According to transition-state theory on ωB97M-V//r2SCAN+rVV10, the reaction O-H* + TiCl4 → O-TiCl3* + HCl at a full inhibitor layer of acetic acid (bound by AcOH + OH* → C2H3O2* + H2O; 3.4 per nm²), less one molecule per cell, on amorphous SiO2 film surface with an areal OH density of 4.1/nm² (supercell area 1.45 nm², p_gas = 10 Pa) (remark: not checked against measurements; one patch of a glass that a learned potential made; the slab has a lower form; with estimated vibrations) has a Arrhenius activation energy of the reaction from the adsorbed state (250 °C) of 1.04 eV, a log10 of the rate constant of the reaction from the adsorbed state in s⁻¹ (250 °C) of 3.0, a log10 of the reverse rate constant in s⁻¹ (250 °C) of 5.3, a Arrhenius activation energy of desorption of the gaseous product (250 °C) of 0.37 eV, a log10 of the rate constant of desorption of the gaseous product in s⁻¹ (250 °C) of 11.6 and a log10 of the reaction probability per collision (250 °C) of -5.3.